formula & system & theory & remark & result \\
\hline
amorphous 2:3:1 indium-gallium-zinc oxide & O atom (bonded to 2 In, 1 Ga and 1 Zn; to 2 In and 1 Zn without the defect; 2.67 Å from the defect) at an O vacancy holding one H (charge +1; as H on metal; the missing O was bonded to 1 In and 2 Ga; nearest metals Ga at 1.6 Å, In at 2.5 Å, Ga at 2.8 Å, Ga at 2.8 Å and In at 3.2 Å) & DFT-r2SCAN & such values missed their lab check; a learned potential made the glass; includes a lasting rearrangement of the glass & oxygen-17 quadrupolar coupling C_Q -2.44 MHz; quadrupole asymmetry parameter η 0.88 \\
amorphous 5:1:6 indium-gallium-zinc oxide & O atom (bonded to 4 Zn; 3.97 Å from the defect) at an O vacancy with one H 2.7 Å away (charge -1; as H on metal; the missing O was bonded to 2 In and 2 Zn; the metals nearest to the vacant site are In at 1.7 Å, Zn at 1.9 Å, In at 2.0 Å, Zn at 2.7 Å and Ga at 3.6 Å) & LAK on r²SCAN geometries & such values missed their lab check; a learned potential made the glass; it may ionize in a larger cell; metals trap two of the electrons, and in HSE06 such forms are almost never as stable as charge +1 & oxygen-17 quadrupolar coupling C_Q 2.29 MHz \\
amorphous 1:4:1 indium-gallium-zinc oxide & O atom (bonded to 1 In and 3 Ga at 1.84 to 2.50 Å), sample 5, generated by quenching, no defect introduced & r²SCAN with semicore states & such values missed their lab check; a learned potential made the glass & oxygen-17 quadrupolar coupling C_Q 2.87 MHz \\
In-Zn-O in the amorphous phase (In:Zn at. ratio 5:1) & O atom (bonded to 3 In; 3.28 Å from the defect) at an O vacancy (charge 0; the missing O was bonded to 4 In; nearest metals In at 1.9 Å, In at 1.9 Å, In at 2.3 Å, In at 2.4 Å and In at 3.8 Å) & HSE06 on r²SCAN geometries & such values missed their lab check; a learned potential made the glass; it may ionize in a larger cell & oxygen-17 quadrupolar coupling C_Q 4.46 MHz \\
amorphous 1:1:2 indium-gallium-zinc oxide & O atom (bonded to 2 In and 1 Zn; 3.90 Å from the defect) at interstitial H (charge -1; as a hydroxyl; nearest metals Zn at 2.4 Å, In at 2.6 Å, In at 2.7 Å, Ga at 2.9 Å and Zn at 2.9 Å) & HSE06 on r²SCAN geometries & such values missed their lab check; a learned potential made the glass; it may ionize in a larger cell; metals trap two of the electrons, and in HSE06 such forms are almost never as stable as charge +1; includes a lasting rearrangement of the glass & oxygen-17 quadrupolar coupling C_Q 3.75 MHz \\
In-Ga-O in the amorphous phase (In:Ga at. ratio 2:1) & O atom (bonded to 4 In; 2.37 Å from the defect) at interstitial H (charge +1; as a hydroxyl; nearest metals In at 2.5 Å, Ga at 2.6 Å, In at 2.6 Å, Ga at 2.8 Å and In at 2.8 Å) & HSE06 on r²SCAN geometries & such values missed their lab check; a learned potential made the glass; the sign means little, as η is near 1 & oxygen-17 quadrupolar coupling C_Q 2.32 MHz \\
Ga-Zn-O in the amorphous phase (Ga:Zn at. ratio 1:1) & O atom (bonded to 1 Ga and 3 Zn; 2.84 Å from the defect) at an O vacancy holding one H (charge -1; as H on metal; the missing O was bonded to 2 Ga and 1 Zn; nearest metals Ga at 1.7 Å, Ga at 2.0 Å, Zn at 2.2 Å, Ga at 3.6 Å and Ga at 3.6 Å) & DFT-r2SCAN & such values missed their lab check; a learned potential made the glass; metals trap two of the electrons; the sign means little, as η is near 1 & oxygen-17 quadrupolar coupling C_Q 2.81 MHz; quadrupole asymmetry parameter η 0.91 \\
amorphous 1:3:6 indium-gallium-zinc oxide & O atom (bonded to 4 Zn; 3.81 Å from the defect) at an O vacancy (charge 0; the missing O was bonded to 1 Ga and 3 Zn; nearest metals Zn at 1.5 Å, Ga at 2.2 Å, Zn at 2.4 Å, Zn at 2.6 Å and Ga at 3.1 Å) & DFT-r2SCAN & such values missed their lab check; a learned potential made the glass; it may ionize in a larger cell & oxygen-17 quadrupolar coupling C_Q 2.12 MHz; quadrupole asymmetry parameter η 0.35 \\
Ga-Zn-O in the amorphous phase (Ga:Zn at. ratio 5:1) & O atom (bonded to 3 Ga and 1 Zn; 2.40 Å from the defect) at an O vacancy (charge +2; the missing O was bonded to 2 Ga and 1 Zn; nearest metals Ga at 2.0 Å, Ga at 2.1 Å, Zn at 2.5 Å, Ga at 3.6 Å and Zn at 3.7 Å) & HSE06 on r²SCAN geometries & such values missed their lab check; a learned potential made the glass & oxygen-17 quadrupolar coupling C_Q -1.73 MHz \\
amorphous 2:1:2 indium-gallium-zinc oxide & O atom (bonded to 2 Ga and 2 Zn at 1.88 to 2.20 Å), sample 7, generated by quenching, no defect introduced & LAK on r²SCAN geometries & such values missed their lab check; a learned potential made the glass & oxygen-17 quadrupolar coupling C_Q -3.97 MHz \\
In-Ga-O in the amorphous phase (In:Ga at. ratio 1:5) & O atom (bonded to 3 Ga; 2.99 Å from the defect) at an O vacancy (charge +2; the missing O was bonded to 4 Ga; nearest metals Ga at 2.1 Å, Ga at 2.3 Å, Ga at 2.4 Å, Ga at 2.7 Å and Ga at 3.1 Å) & LAK on r²SCAN geometries & such values missed their lab check; a learned potential made the glass; includes a lasting rearrangement of the glass & oxygen-17 quadrupolar coupling C_Q 6.73 MHz \\
amorphous 4:1:1 indium-gallium-zinc oxide & O atom (bonded to 4 In; 2.83 Å from the defect) at an O vacancy (charge 0; the missing O was bonded to 3 In and 1 Zn; nearest metals In at 1.9 Å, In at 2.2 Å, Zn at 2.5 Å, In at 2.6 Å and Ga at 3.2 Å) & HSE06 on r²SCAN geometries & such values missed their lab check; a learned potential made the glass & oxygen-17 quadrupolar coupling C_Q 2.89 MHz \\